Simulation summary

Within rev-vdW-DF2, Dy2RuGa6 (space group Fm-3m, No. 225) is found to have a volume of 18.4 Å³/atom. Within GGA-PBE, ScVCrB6 (space group Pmma) is found to have an energy of formation of -0.71 eV/atom. Cs2CoSe2 (space group Ibam) was studied in r2SCAN+rVV10, where its density equals 4.68 g/cm³, its energy above competing phases equals -42 meV/atom and its cohesive energy equals 3.41 eV/atom. Within r2SCAN+U, Mg5NiMnO8 (space group Immm) is found to have a density of 4.24 g/cm³ and a states at Fermi level of 0.017 per eV per atom. Ti2TaTc (space group P4mm) was studied in r2SCAN+rVV10, where its largest atomic moment equals 0.51 μB, its magnetisation equals 0.25 T, its size of the spin polarisation at Fermi level equals 24 % and its lead of parallel spins over the best other order equals 6.4 meV per magnetic atom. Within r²SCAN, La5OsS3Cl (space group R3m, No. 160) is found to have a density of 6.34 g/cm³, an energy above competing phases of 63 meV/atom, a cohesive energy of 5.63 eV/atom and a states at Fermi level of 0.49 per eV per atom. Within G₀W₀@r2SCAN, LiSnN (space group P3m1, No. 156) (start: r²SCAN) is found to have a least direct gap by G0W0 from r2SCAN of 2.37 eV and an excess of the least direct gap over the band gap by G0W0 from r2SCAN of 0.85 eV. Within r2SCAN+rVV10, Au2Sc3F15 (space group P-1, No. 2) is found to have a shear modulus of 17 GPa and a Young's modulus of 43 GPa. Within r²SCAN, Ac6CoInGe (space group Immm) is found to have a volume of 36.2 Å³/atom. Within r²SCAN, SrAu2Be2 (space group I4/mmm) is found to have a volume of 19.1 Å³/atom. Within r2SCAN+rVV10, RbAg (space group Fm-3m) is found to have a net moment of 0.00 μB/atom. Within r²SCAN, Mn2TiBr7 (space group Cm, No. 8) is found to have a volume of 29.1 Å³/atom.